trigonal TaSi₂ (P3₁12, No. 151), substitutional Rh on the Si site, on 1 of 18 sublattice sites
functional: DFT-HSE06
substitution energy: 0.81 eV